PBE0-D3(BJ) gives gaseous RhCl2 a ΔE(BS doublet − quartet) of 33.1 kJ mol⁻¹. ωB97M(2)//PBE0-D3(BJ) gives gaseous CoCl2(NHMe2) a ΔE(BS doublet − quartet) of 50.4 kJ mol⁻¹. PBE0-D3(BJ) gives gaseous IrBr2 (remark: spin-orbit coupling is treated only roughly) a ΔE(BS doublet − quartet) of 51.3 kJ mol⁻¹. ωB97M(2)//PBE0-D3(BJ) predicts that gaseous RhF2 has a ΔE(BS doublet − quartet) of 49.8 kJ mol⁻¹.